PBE predicts that Mn2GeSe4 (P-42m, no. 111) has a heat of formation of -0.3 eV per atom.